Within r²SCAN, Mg2Ag5In5 (Pmmm) is found to have a resistivity times mean free path along worst axis of 17.5 ×10⁻¹⁶ Ω m².